| Compound | Space group | System | Theory | Calculated band gap [eV] |
|---|---|---|---|---|
| Bi4Sb2SeTe8 | Cm | sheet, 2 layers | sX-LDA | 0.74 |